According to HSEsol, the Va_Al× defect (site 5 of 8) in Al8PAs3Sb4 (#6) (32-site supercell) (remark: doubtful) has a calculated maximum bandgap in the neighbourhood of the Fermi energy of 0.474 eV, a M_tot per cell of 0.500 μ_B and a highest spin moment of any atom of 0.261 μ_B.
At the r²SCAN level, La4Zn4Si3Ge (#44) shows a compression modulus of 80 GPa.
According to LDA, the (110) Rh4CoAl5 surface (#123) (d_slab = 8.3 Å) (remark: doubtful) has a vacuum work function of 4.95 eV.
At the HSE level, La3In2Ge (P-3m1) shows a calculated band gap of 0.00 eV.
According to MACE-MPA-0 (machine-learned potential), Sc5Fe (C2/m) has a compression modulus of 48 GPa.
At the HSE level, the Va_Pd× defect (site 3 of 3) in Sr2Pd4P3Sb (#115) (30-atom supercell, elemental reference states) (remark: doubtful: it includes the strain energy of another functional's geometry) shows a ΔE_f of 1.14 eV.
According to r²SCAN, the (010) surface of CdHg2Te3 (Cc) (20.7 Å film) has an E_surf of 0.21 J/m².
At the r²SCAN level, the Fe_Pt defect in BaMgPt2Al (#119) (substituted fraction x = 1/10) shows an a-axis length of 4.338 Å, a unit-cell parameter c of 11.61 Å, a mean dopant-site bond length (CN = 5) of 2.726 Å and a volume change per atom of 0.456 %.
According to GGA-PBEsol, the Va_As× defect in niccolite (nickel monoarsenide) (32-site supercell) has a density of states within about 0.4 eV of the Fermi energy of 0.584 states/eV per atom.
According to GGA-PBEsol, NiAgCu2Al6 (#156) has a V/N of 14.9 Å³/atom.
According to PET-OMat-S (machine-learned potential), the Ca_i× defect in BaCaCu2Si2 (#164) (24-atom supercell, elemental reference states) has a ΔE_f of 2.15 eV.
According to r²SCAN, the Co_Ni defect (site 2 of 3) in Fe7PtNi6 (#123) (with 8.33% cobalt) has a density of states within about 0.4 eV of the Fermi energy of 0.654 states/eV per atom, a spin polarization near E_F of -58.45 %, a M_tot per cell of 49.51 μ_B and a highest spin moment of any atom of 2.946 μ_B.